Simulation summary

Formula, Symmetry, System, Method, Remark, Result
indium monoantimonide, "F-43m, cubic", "substitutional Sc on the In site at the (111) intrinsic stacking fault, q = 0, with respect to the same defect in the bulk", PBEsol on rescaled r2SCAN geometries (VASP), not checked against measurements, "E_seg (hexagonal stacking, 0.5 Å from the fault midplane toward the cation face) -0.080 eV; relative energy of the site in a hexagonally stacked layer 3.3 Å from the fault centre towards the anion-terminated face -0.057 eV"
indium monoarsenide, "F-43m, cubic", "substitutional O on the As site at the (111) intrinsic stacking fault, net charge +1, measured from its energy in the bulk on whichever side of the polar fault is lower in energy", r2SCAN (VASP), not checked against measurements; uncertain by about 0.005 eV from the potential step across the fault, "relative energy of the site in a hexagonally stacked layer 0.4 Å from the fault centre towards the anion-terminated face -0.001 eV; E_seg (hexagonal stacking, 3.1 Å from the fault midplane toward the cation face) -0.013 eV; site energy E_site in cubic (ABC) stacking at a distance of 4.0 Å from the central plane of the fault in the anion-face direction 0.032 eV; site energy E_site in cubic (ABC) stacking at a distance of 11.1 Å from the central plane of the fault in the anion-face direction 0.029 eV"
carborundum, "F-43m, cubic", "substitutional B on the Si site at the (111) intrinsic stacking fault, net charge -1, measured from its energy in the bulk on whichever side of the polar fault is lower in energy", PBEsol on rescaled r2SCAN geometries (VASP), not checked against measurements; uncertain by about 0.01 eV from the potential step across the fault, "E_seg (hexagonal stacking, 0.3 Å from the fault midplane toward the cation face) 0.124 eV; relative energy of the site in a hexagonally stacked layer 2.2 Å from the fault centre towards the anion-terminated face 0.016 eV; site energy E_site in cubic (ABC) stacking at a distance of 4.7 Å from the central plane of the fault in the anion-face direction -0.004 eV"
aluminum monophosphide, "F-43m, cubic", "substitutional Mg on the Al site at the (111) intrinsic stacking fault, net charge -1, measured from its energy in the bulk on whichever side of the polar fault is lower in energy", HSE06 on r2SCAN geometries (VASP), not checked against measurements; uncertain by about 0.005 eV from the potential step across the fault, "E_seg (hexagonal stacking, 0.4 Å from the fault midplane toward the cation face) -0.011 eV; relative energy of the site in a hexagonally stacked layer 2.8 Å from the fault centre towards the anion-terminated face -0.021 eV"
copper, "Fm-3m, cubic", "W solute atom at the (111) surface, (332) vicinal, no reconstruction, step B (close-packed, triangular microfacet), 11.7 Å terraces, 1 W/7.6 Å of step, vs. first-layer W_Cu at mid-terrace", PBEsol, not checked against measurements, "site energy of the solute embedded in the step edge in place of one copper atom 0.72 eV; site energy E_site of an impurity substituting for an outermost-layer Cu atom at the bottom of the step -0.54 eV; E_site (solute adatom attached to the step, μ_Cu = E_bulk per atom) 1.64 eV; terrace adatom site energy E_site (bulk reference for the extra host Cu atom) 2.88 eV"
gallium(III) antimonide, "F-43m, cubic", "substitutional Bi on the Sb sublattice at an anti-phase boundary on (110), q = 0, with respect to the same defect in the bulk", HSE06 on r2SCAN geometries (VASP), not checked against measurements, "segregation energy at a site with 3 gallium and 1 antimony neighbours, 1.2 Å from the fault centre -0.068 eV; segregation energy at a site with 4 gallium neighbours, 3.2 Å from the fault centre -0.003 eV"
gold, "Fm-3m, cubic", "substitutional Sb on the Au site at the (111) intrinsic stacking fault, bulk site taken as the zero of energy", r2SCAN (VASP), not checked against measurements, "site energy at 1.2 Å from the fault center (hexagonal stacking) -0.107 eV; site energy ΔE in a cubic (ABC) stacking environment, 3.6 Å from the central plane of the planar defect -0.053 eV; site energy ΔE in a cubic (ABC) stacking environment, 6.0 Å from the central plane of the planar defect -0.014 eV; site energy ΔE in a cubic (ABC) stacking environment, 10.7 Å from the central plane of the planar defect 0.000 eV"
GaAs, F-43m, "Sn on Ga's site at the coherent twin boundary on (111), a rotation twin, charge +1, relative to its site in the bulk on the polar fault's lower-energy side", HSE06 on r2SCAN geometries (VASP), not checked against measurements; uncertain by about 0.005 eV from the potential step across the fault, "relative energy of the site in a hexagonally stacked layer 1.2 Å from the fault centre towards the anion-terminated face -0.023 eV; E_seg (cubic stacking, 2.0 Å from the fault midplane toward the cation face) -0.014 eV"
elemental silicon, "Fd-3m, cubic", "substitutional Sn on the Si site at the (111) intrinsic stacking fault, q = 0, with respect to the same defect in the bulk", r2SCAN (VASP), not checked against measurements, "site energy at 0.4 Å from the fault center (hexagonal stacking) -0.071 eV; site energy at 2.8 Å from the fault center (hexagonal stacking) -0.051 eV; site energy ΔE in a cubic (ABC) stacking environment, 3.6 Å from the central plane of the planar defect -0.015 eV; site energy ΔE in a cubic (ABC) stacking environment, 5.9 Å from the central plane of the planar defect 0.003 eV; site energy ΔE in a cubic (ABC) stacking environment, 9.8 Å from the central plane of the planar defect 0.000 eV"
Al3Sc, Pm-3m, "Nb on Sc's site at the coherent twin boundary on (111), a mirror twin, relative to its site in the bulk", RPBE on rescaled r2SCAN geometries (VASP), not checked against measurements; the reference site may not be converged, "segregation energy at a site with 12 aluminum neighbours, 0.0 Å from the fault centre 0.084 eV; segregation energy at a site with 12 aluminum neighbours, 2.3 Å from the fault centre 0.005 eV"
Ag, Fm-3m, "Mg on Ag's site at the intrinsic stacking fault on (111), relative to its site in the bulk", r2SCAN (VASP), not checked against measurements, "site energy at 1.2 Å from the fault center (hexagonal stacking) -0.011 eV; site energy ΔE in a cubic (ABC) stacking environment, 3.6 Å from the central plane of the planar defect 0.000 eV; site energy ΔE in a cubic (ABC) stacking environment, 5.9 Å from the central plane of the planar defect 0.002 eV; site energy ΔE in a cubic (ABC) stacking environment, 10.7 Å from the central plane of the planar defect 0.001 eV"
indium monophosphide, "F-43m, cubic", "substitutional Sc on the In site at the (111) intrinsic stacking fault, q = 0, with respect to the same defect in the bulk", r2SCAN (VASP), not checked against measurements, "E_seg (hexagonal stacking, 0.4 Å from the fault midplane toward the cation face) -0.054 eV; relative energy of the site in a hexagonally stacked layer 3.0 Å from the fault centre towards the anion-terminated face -0.037 eV; E_seg (cubic stacking, 3.9 Å from the fault midplane toward the cation face) -0.024 eV; E_seg (cubic stacking, 10.7 Å from the fault midplane toward the cation face) 0.000 eV"
aluminium, "Fm-3m, cubic", "substitutional Be on the Al site at the (111) intrinsic stacking fault, bulk site taken as the zero of energy", r2SCAN (VASP), not checked against measurements, "site energy at 1.2 Å from the fault center (hexagonal stacking) 0.042 eV; site energy ΔE in a cubic (ABC) stacking environment, 3.5 Å from the central plane of the planar defect 0.029 eV; site energy ΔE in a cubic (ABC) stacking environment, 5.8 Å from the central plane of the planar defect -0.006 eV; site energy ΔE in a cubic (ABC) stacking environment, 10.4 Å from the central plane of the planar defect -0.002 eV"
gallium monophosphide, "F-43m, cubic", "copper interstitial at an intrinsic-type stacking fault with (111) fault plane, q = +1, with respect to the lowest-energy bulk site on the polar fault's low-energy side", HSE06 on r2SCAN geometries (VASP), not checked against measurements; uncertain by about 0.005 eV from the potential step across the fault, "relative defect energy ΔE at a site with 3 phosphorus and 3 gallium neighbours, 0.3 Å from the fault mid-plane on the anion-face side 0.112 eV; defect site energy at a distance of 4.4 Å from the central plane of the fault in the anion-face direction (coordination: 4 P) -0.013 eV"
aluminium antimonide, "F-43m, cubic", "substitutional Ca on the Al site at the (111) intrinsic stacking fault, net charge -1, measured from its energy in the bulk on whichever side of the polar fault is lower in energy", PBEsol on rescaled r2SCAN geometries (VASP), not checked against measurements; uncertain by about 0.005 eV from the potential step across the fault, "E_seg (hexagonal stacking, 0.5 Å from the fault midplane toward the cation face) -0.112 eV; relative energy of the site in a hexagonally stacked layer 3.1 Å from the fault centre towards the anion-terminated face -0.042 eV"
boron monoarsenide, "F-43m, cubic", "Ge replacing B at the coherent twin interface with (111) twin plane, rotation twin, charge state +1, relative to the same bulk site on the lower-energy side of the polar boundary", r2SCAN (VASP), not checked against measurements; uncertain by about 0.005 eV from the potential step across the fault, "relative energy of the site in a hexagonally stacked layer 1.1 Å from the fault centre towards the anion-terminated face -0.088 eV; E_seg (cubic stacking, 1.7 Å from the fault midplane toward the cation face) -0.006 eV; site energy E_site in cubic (ABC) stacking at a distance of 3.8 Å from the central plane of the fault in the anion-face direction 0.001 eV; E_seg (cubic stacking, 4.5 Å from the fault midplane toward the cation face) 0.025 eV; site energy E_site in cubic (ABC) stacking at a distance of 6.6 Å from the central plane of the fault in the anion-face direction 0.000 eV"